{"compound": "Pt3Ni", "space_group": "Pmmm", "system": "(110) surface, 4.4 Å film", "method": "r2SCAN+rVV10", "D(E) averaged from about 0.2 eV below to about 0.2 eV above E_F [states/eV per atom]": 1.128, "highest spin moment of any atom [μB]": 1.182}
{"compound": "cubic Co₂AlSi", "space_group": "Fm3̄m", "method": "BEEF-vdW", "D(E) averaged from about 0.2 eV below to about 0.2 eV above E_F [states/eV per atom]": 0.312, "mean carrier speed at the Fermi energy [10⁵ m/s]": 5.637, "spin polarisation of the electronic states near the Fermi level [%]": 51.45, "highest spin moment of any atom [μB]": 0.606}
{"compound": "hexagonal SrHgSn", "space_group": "P6₃mc", "method": "HSE03", "D(E) averaged from about 0.2 eV below to about 0.2 eV above E_F [states/eV per atom]": 0.086}
{"compound": "trigonal PdNiAuIn₂", "space_group": "P3m1", "system": "(112̄0) surface plane, 8.8 Å film", "method": "r2SCAN meta-GGA", "D(E) averaged from about 0.2 eV below to about 0.2 eV above E_F [states/eV per atom]": 0.438}
{"compound": "Y3PdAl3Si2", "space_group": "P-62m", "system": "(10-10) surface, 11.8 Å film", "method": "HSEsol", "D(E) averaged from about 0.2 eV below to about 0.2 eV above E_F [states/eV per atom]": 0.191}
{"compound": "La6In2Al", "space_group": "P-62m", "system": "(10-10) surface, 21.9 Å film", "method": "HSE06 hybrid DFT", "D(E) averaged from about 0.2 eV below to about 0.2 eV above E_F [states/eV per atom]": 1.142}
{"compound": "V3PN", "space_group": "Cmcm", "system": "(110) surface, 11.7 Å film", "method": "HISS", "D(E) averaged from about 0.2 eV below to about 0.2 eV above E_F [states/eV per atom]": 0.419}
{"compound": "tetragonal IrRh₄In₅", "space_group": "P4/mmm", "method": "r2SCAN meta-GGA", "D(E) averaged from about 0.2 eV below to about 0.2 eV above E_F [states/eV per atom]": 0.342}
{"compound": "Nb3W", "space_group": "R-3m", "system": "(0001) surface, 5.6 Å film", "method": "r2SCAN+SOC", "remark": "doubtful", "D(E) averaged from about 0.2 eV below to about 0.2 eV above E_F [states/eV per atom]": 0.930}
{"compound": "Sc2Ir6B", "space_group": "Fm-3m", "method": "HSE06 hybrid DFT", "D(E) averaged from about 0.2 eV below to about 0.2 eV above E_F [states/eV per atom]": 0.325}
{"compound": "orthorhombic LaY₂RhPd₂Sn₃", "space_group": "Amm2", "system": "(010) surface plane, 6.5 Å film", "method": "r2SCAN meta-GGA", "D(E) averaged from about 0.2 eV below to about 0.2 eV above E_F [states/eV per atom]": 0.525}
{"compound": "tetragonal Nb₆NiCu", "space_group": "I4/mmm", "method": "HSE06 hybrid DFT", "D(E) averaged from about 0.2 eV below to about 0.2 eV above E_F [states/eV per atom]": 0.762}